α-aluminum(III) oxide, lead-for-aluminum substitution (Pb(Al)), charge 0, spin 1/2, about C3 symmetry, nucleus: Al with 6 O at 1.88 to 1.96 Å, 2.96 Å from the atom with the most spin by HSE (remark: the isotropic part lacks core polarization) -> smallest-magnitude principal value of the ²⁷Al hyperfine tensor -1.97 MHz, intermediate-magnitude principal value of the ²⁷Al hyperfine tensor -3.10 MHz, largest-magnitude principal value of the ²⁷Al hyperfine tensor -3.10 MHz
aluminium nitride (AlN), lithium-magnesium pair (Li(Al)–Mg(Al)), charge 0, spin 3/2, about Cs symmetry, nucleus: Al with 4 N at 1.86 to 1.89 Å, 1.86 Å from the atom with the most spin, mean of 2 alike by HSE (remark: the isotropic part lacks core polarization) -> smallest-magnitude principal value of the ²⁷Al hyperfine tensor -8.56 MHz, intermediate-magnitude principal value of the ²⁷Al hyperfine tensor -9.52 MHz, largest-magnitude principal value of the ²⁷Al hyperfine tensor -9.71 MHz